DFT results

| crystal | space group | system | functional | remark | result |
|---|---|---|---|---|---|
| Pt5Co6Ir | Cmmm, orthorhombic | - | SevenNet-l3i5 (machine-learned potential) | - | lowest optical phonon frequency at Γ (imaginary shown as negative) 32.34 1/cm |
| SnSc6Te4S | C2/m, monoclinic | - | DFT-PBEsol | - | lowest optical phonon frequency at Γ (imaginary shown as negative) 59.36 1/cm |
| MgK4AsP | R3m, rhombohedral | - | PET-OMat-S (machine-learned potential) | - | lowest optical phonon frequency at Γ (imaginary shown as negative) 48.81 1/cm |
| Sn2SiGe2 | R3m, rhombohedral | - | SevenNet-0 (machine-learned potential) | - | lowest optical phonon frequency at Γ (imaginary shown as negative) 21.05 1/cm |
| Al5NiCoTa | Pmm2, orthorhombic | - | DFT-PBEsol | - | lowest optical phonon frequency at Γ (imaginary shown as negative) 120.3 1/cm |
| C10H12Br2CuN4O2 | P-1, triclinic | - | r2SCAN+D3(BJ) | - | lowest optical phonon frequency at Γ (imaginary shown as negative) 35.84 1/cm |
| BeZn3S2Se2 | R3m | - | PET-MAD-S 1.6+D3(BJ) (machine-learned potential) | - | lowest optical phonon frequency at Γ (imaginary shown as negative) 51.61 1/cm |
| H4GeNI3 | R3, rhombohedral | - | SevenNet-0+D3(BJ) (machine-learned potential) | doubtful: it relaxed to a cell whose proportions differ from the given one's by over 8% | lowest optical phonon frequency at Γ (imaginary shown as negative) -112.1 1/cm |
| GaZn2Sc | Cmcm, orthorhombic | - | PET-OMat-S (machine-learned potential) | - | lowest optical phonon frequency at Γ (imaginary shown as negative) 78.25 1/cm |
| BaKGeO3F | P-6m2, hexagonal | - | SevenNet-0 (machine-learned potential) | - | lowest optical phonon frequency at Γ (imaginary shown as negative) -74.95 1/cm |
| SrTe3 | P-421m, tetragonal | - | DFT-PBEsol | - | lowest optical phonon frequency at Γ (imaginary shown as negative) 25.72 1/cm |
| USrCa2O6 | R-3, rhombohedral | - | DFT-PBEsol | - | lowest optical phonon frequency at Γ (imaginary shown as negative) 122.8 1/cm; orientationally averaged electronic relative permittivity ε_r,∞ 3.988; isotropically averaged refractive index n(λ → ∞) 1.997; refractive index difference n_e − n_o 0.078 |
| Hf3WS4Se4 | R3m, rhombohedral | - | SevenNet-l3i5 (machine-learned potential) | - | lowest optical phonon frequency at Γ (imaginary shown as negative) 35.68 1/cm |
| Au2CoSc3 | P4/mmm, tetragonal | - | MACE-MPA-0 (machine-learned potential) | - | lowest optical phonon frequency at Γ (imaginary shown as negative) 52.06 1/cm |
| NiCo3Hf2Si4 | C222, orthorhombic | - | DFT-PBEsol | - | lowest optical phonon frequency at Γ (imaginary shown as negative) 98.80 1/cm |
| AlAgNiTi | F-43m, cubic | - | EAM (force field) | - | lowest optical phonon frequency at Γ (imaginary shown as negative) 150.5 1/cm |
| TaSiP | P4/nmm, tetragonal | - | GAM | - | lowest optical phonon frequency at Γ (imaginary shown as negative) 81.52 1/cm |
| alpha-alane (AlH3) | - | at 10 GPa | DFT-PBEsol | - | lowest optical phonon frequency at Γ (imaginary shown as negative) 288.0 1/cm; orientationally averaged electronic relative permittivity ε_r,∞ 5.745; isotropically averaged refractive index n(λ → ∞) 2.397; refractive index difference n_e − n_o -0.015 |
| Sr2TeI2 | R-3m, rhombohedral | - | MACE-MPA-0+D3(BJ) (machine-learned potential) | - | lowest optical phonon frequency at Γ (imaginary shown as negative) 46.51 1/cm |
| RhAuGeS4 | Imma, orthorhombic | - | MACE-MPA-0 (machine-learned potential) | - | lowest optical phonon frequency at Γ (imaginary shown as negative) 34.77 1/cm |
| TaO2 | I41/a, tetragonal | +3% shear strain between [110] and [001] | DFT-HSE06 | - | lowest optical phonon frequency at Γ (imaginary shown as negative) 57.19 1/cm |
| MnVSrP2 | I-4m2, tetragonal | - | rVV10 | doubtful | lowest optical phonon frequency at Γ (imaginary shown as negative) 106.2 1/cm |
| Cs2CaCd2S4 | C2/m | - | DFT-PBEsol | - | lowest optical phonon frequency at Γ (imaginary shown as negative) 41.46 1/cm |
| C4H12F4O2Se2Sn2 | P-1, triclinic | at 1 GPa | r2SCAN+D3(BJ) | - | lowest optical phonon frequency at Γ (imaginary shown as negative) 55.25 1/cm |
| Ni3RuV2 | P4/mmm, tetragonal | - | DFT-PBEsol | - | lowest optical phonon frequency at Γ (imaginary shown as negative) 103.4 1/cm |
| VCo4Ga3 | I4/mmm | - | PET-OMat-S (machine-learned potential) | - | lowest optical phonon frequency at Γ (imaginary shown as negative) 138.8 1/cm |
| Cu5Mn | Cmmm, orthorhombic | - | MACE-MPA-0 (machine-learned potential) | - | lowest optical phonon frequency at Γ (imaginary shown as negative) 139.1 1/cm |
| BiFeTe | P21/c, monoclinic | - | PET-OMat-S (machine-learned potential) | - | lowest optical phonon frequency at Γ (imaginary shown as negative) 58.61 1/cm |
| CrHf3N4 | R-3m, rhombohedral | - | SevenNet-0 (machine-learned potential) | - | lowest optical phonon frequency at Γ (imaginary shown as negative) 58.01 1/cm |
| BiSnPdSb | Pm, monoclinic | - | MACE-MPA-0 (machine-learned potential) | doubtful: it relaxed to a cell whose proportions differ from the given one's by over 8% | lowest optical phonon frequency at Γ (imaginary shown as negative) 20.05 1/cm |
| Cs2TaCl4I2 | I4/mmm | - | PET-MAD-S 1.6 (machine-learned potential) | - | lowest optical phonon frequency at Γ (imaginary shown as negative) 21.72 1/cm |
| InMo3C2 | P63/mmc, hexagonal | - | PET-OMat-S (machine-learned potential) | - | lowest optical phonon frequency at Γ (imaginary shown as negative) 43.26 1/cm |